With DFT-LDA, we obtain for CClN [#160] a hole effective mass m$_h$* harmonically averaged over directions of 1.482 m_0, a G$_{VRH}$ of 7.17 GPa, a polycrystalline Young's modulus (Hill) of 18.60 GPa, a C11 of 18.07 GPa and a C12 of 8.11 GPa.
With GAM, we obtain for Lu4NO3 [Pm-3m] (on the lattice of Sc4NO3) a Poisson's ratio (Hill) of 0.298, a longitudinal wave velocity of the polycrystalline aggregate of 6.071 km s⁻¹, an aggregate shear-wave velocity V$_S$ of 3.256 km s⁻¹ and an elastic-constant Debye temperature T$_D$ of 479.5 K.
Calculations on CuAuSn [#139] (uniaxially strained by +1.2% along [100]) with hybrid DFT (HSE06) yield a calculated bandgap energy of 0.00 eV.
With HSE06+D3, we obtain for C$_2$H$_{10}$N$_2$OSe$_3$W [#14] (at the lattice parameters of C$_2$H$_{10}$N$_2$OS$_3$W) a calculated direct band gap of 2.784 eV.
With rev-vdW-DF2, we obtain for fluorite-type PtSn$_2$ (under +4.5% shear between [110] and [001]) a density of states N(E) averaged over approximately E$_F$ ± 0.2 eV of 0.385 states/eV per atom, a mean magnitude of the group velocity on the Fermi surface of 8.472 10⁵ m/s, an elastic strain energy of 3.950 meV atom⁻¹ and a shear stress of 1.014 GPa.
Calculations on MoHf$_2$Se$_3$Te$_3$ [#156] with DFT (r2SCAN) yield a density of states N(E) averaged over approximately E$_F$ ± 0.2 eV of 0.269 states/eV per atom.
With DFT (PBEsol), we obtain for Mn$_2$NiIn$_3$ [#123] (+2% biaxial strain parallel to (110)) a density of states N(E) averaged over approximately E$_F$ ± 0.2 eV of 0.646 states/eV per atom, a degree of spin polarisation around E$_F$ of -21.68 %, a highest spin moment of any atom of 3.188 Bohr magnetons, an elastic strain energy of 5.906 meV atom⁻¹ and a mean in-plane stress σ$_∥$ (positive = tensile) of 3.075 GPa.
Calculations on Ni5Pd2Zn [I4/mmm] with MACE-MPA-0 (machine-learned potential) yield a G$_{VRH}$ of 72.08 GPa, a polycrystalline Young's modulus (Hill) of 190.0 GPa, a C11 of 245.5 GPa, a C12 of 125.4 GPa, a C13 of 152.8 GPa and a C33 of 211.2 GPa.
With MACE-MPA-0 (machine-learned potential), we obtain for Mg4La2NdCu4 [Immm] (remark: doubtful: it relaxed to a cell whose proportions differ from the given one's by over 8%) a G$_{VRH}$ of 12.14 GPa, a polycrystalline Young's modulus (Hill) of 33.47 GPa, a Poisson's ratio (Hill) of 0.379, a longitudinal wave velocity of the polycrystalline aggregate of 3.474 km s⁻¹, an aggregate shear-wave velocity V$_S$ of 1.533 km s⁻¹ and an elastic-constant Debye temperature T$_D$ of 182.2 K.
Calculations on RbMgNaTe2 [I-4m2] with DFT (r2SCAN) yield an average volume per atom of 35.2 Å³ per atom.
Calculations on NbRuO$_4$ [#65] with PET-OMat-S (machine-learned potential) yield a B$_0$ of 216 GPa.
Calculations on Ca3Mg [Cmcm] with DFT (r2SCAN) yield a density of states N(E) averaged over approximately E$_F$ ± 0.2 eV of 1.091 states/eV per atom.
With DFT (r2SCAN), we obtain for SrCuMnGe2 [I-4m2] (+1% uniaxial strain along [001]) a total magnetic moment per atom of 0.80 Bohr magnetons per atom.
Calculations on tetragonal BaCu$_2$S$_2$ (uniaxially strained by +1.5% along [110]) with PBE0 yield a calculated direct band gap of 1.610 eV. As measured, unstrained BaCu2S2 (α, Pnma) has a band gap of 2.3 eV.
Calculations on In$_6$AlSb$_7$ [#160] with DFT (r2SCAN) yield an E$_{form}$ of -0.24 eV/atom.
Calculations on xenon(IV) fluoride [#87] (at 8 GPa) with r²SCAN+D3(BJ) yield an average volume per atom of 12.5 Å³ per atom.